First-principles data

W2KO4 (space group Fd-3m), P = 3 GPa
functional: r2SCAN
density of states within about 0.4 eV of the Fermi level: 1.067 states/eV per atom

PbGe3 (space group Cm)
functional: r2SCAN
density of states within about 0.4 eV of the Fermi level: 0.125 states/eV per atom

Sn2Si6C7Ge (space group P3m1)
functional: revPBE
density of states within about 0.4 eV of the Fermi level: 0.108 states/eV per atom

Ni3IrSi8 (space group R-3m), +1.2% biaxial strain parallel to (0001)
functional: rev-vdW-DF2
density of states within about 0.4 eV of the Fermi level: 0.274 states/eV per atom

In2B4N5As (space group Cm)
functional: r2SCAN
remark: doubtful
density of states within about 0.4 eV of the Fermi level: 0.102 states/eV per atom

Mo3TaN2 (space group C2/m)
functional: PBEsol
density of states within about 0.4 eV of the Fermi level: 0.511 states/eV per atom

Mo2TiN3 (space group P-6m2)
functional: LDA
density of states within about 0.4 eV of the Fermi level: 0.464 states/eV per atom

cubic perovskite CoKF3
functional: WC
remark: doubtful
density of states within about 0.4 eV of the Fermi level: 0.770 states/eV per atom